DFT results

Ba2AuIn3 (space group Cm) was studied in r²SCAN (remark: without LO-TO splitting), where its highest phonon wavenumber at q = 0 (without LO–TO splitting) equals 140 cm⁻¹.
Within r²SCAN, ZrNi2P2 (space group I4/mmm) ((100) plane strained biaxially by +1%) (remark: without LO-TO splitting) is found to have a highest phonon wavenumber at q = 0 (without LO–TO splitting) of 415 cm⁻¹.